According to hybrid DFT (HSE06), V_As near the HfO₂/GaAs(110) interface (3.1 Å into the GaAs from interface 1, the upper (110) face of GaAs against HfO2, at a site bonded to 4 Ga) (remark: one site in one model; the defect moves or rebonds away from this site) has a net spin magnetic moment in charge state +1 of 0.00 Bohr magnetons and a shortest Ga-Ga distance across the vacancy in charge state +1 of 3.48 Å.
According to TASK on r²SCAN+rVV10 geometries, 2H-MoS2 (P63/mmc) with Cl on 6.25% of the S sites (2.3×10²¹ cm⁻³) (bulk layered crystal, periodic array of neutral dopants, at the undoped r2SCAN+rVV10 lattice, site symmetry 3m, no spin-orbit coupling) (remark: not checked against measurements; another form is close in energy, and other methods may prefer it; its carriers are neither clearly free nor bound; the conduction band edge is ill-defined) has a dopant-induced energy shift of the lowest level arising from conduction-band-edge splitting in the majority-spin channel of -0.667 eV, a spectral weight (lowest level of the split CB edge, majority spin) of 13 %, an energy shift upon doping of the second-lowest majority-spin level of the split conduction band minimum of -0.232 eV, a majority-spin spectral weight of the second-lowest split conduction-band-edge level of 31 %, a change on doping of the energy of the third-lowest level split off the conduction band edge, majority-spin channel of -0.105 eV and a share of spectral weight in the third-lowest sublevel of the split CBM, majority spin of 25 %.
According to DFT (r2SCAN), Ni impurity in molybdenum phosphide (MoP) [P6̄m2] (rich limits set by the pure elements or spontaneous vacancies, ignoring other compounds) (remark: this method missed its lab check; this route is in doubt) has an activation energy for P-vacancy-mediated diffusion at equilibrium under Mo-rich conditions, referenced to the most stable site of 3.65 eV and an equilibrium E_a for P-vacancy-assisted diffusion from the ground-state site, P-rich of 7.51 eV.
According to ωB97M-V/C-PCM//B3LYP-D4, aqueous-phase scission by HF of the In–N linkage in the [In(OH)₃–NH₂]⁻ cluster representing InN in basic solution (3 further explicit waters, etchant at 1 mol/L, a path on which the metal first binds the new group) (remark: this method missed its lab check; the change with temperature is unreliable; the metal has fewer neighbors than in many solids, so may react far more easily than its film; the metal may hold too few waters; ωB97M-V's barriers on metals are below measured ones) has a log10 of the reaction rate per bond in 1/s from the Eyring equation at 80 °C with 1 M etchant of 7.5.
According to r²SCAN on HSE06 geometries, the Be_Al–Ti_Al pair in wurtzite aluminum nitride [P6₃mc] (charge +1, spin 1/2, about Cs symmetry, nucleus: Al with 4 N at 1.89 to 1.90 Å, 2.84 Å from the atom with the most spin) has a ²⁷Al nuclear quadrupole coupling constant (NQCC) of 1.49 MHz and an atomic spin population (Voronoi partitioning) of -0.004 electrons.
According to r²SCAN+rVV10, Ta4/Pt(111) (unreacted with the surface) (remark: this method missed its lab check; rests on an intact structure that is metastable against reacting with the surface; the program warned about an electronic state) has an E(heaped or upright) − E(flat-lying) of 1.13 eV.
At the ωB97M-V/C-PCM//B3LYP-D4 level, aqueous-phase Si–Br bond breaking induced by the OH⁻ ion in Si(SiH₃)₃–Br (model cluster for halogen-etched silicon) (1 further explicit water, etchant at 1 mol/L, direct path with no adduct) (remark: this method missed its lab check; no saddle was found, so a constrained structure stands in for it; in ωB97M-V/SMD it lies below a neighboring minimum, so is no barrier from that side; with so few waters the separated reactants lie too high, so the etchant seems too reactive) shows a Gibbs free energy of the transition state (Si–O formation, Si–Br cleavage and H transfer) relative to the separated reactants at 25 °C of 27.8 kJ mol⁻¹.
According to r²SCAN+rVV10//rev-vdW-DF2, the HCOOH adsorbate on the Ir(111) slab with a pre-existing adlayer of 1.9 Cp rings/nm² (1.61 nm² cell) (remark: the same calculation in rev-vdW-DF2 missed its lab check on clean surfaces; the layer has a lower arrangement that the search missed) has an E_ads (negative if bound) of -0.82 eV.